- MgZn₇Se₈ in F4̄3m, C replacing Zn (CZn), site 24g of an ordered alloy, 4 Se neighbours, ⟨d⟩ = 2.46 Å: HSE06 dNN(C–Se) at q = -1 1.94 Å, distance of the C atom from the lattice site, charge -1 1.37 Å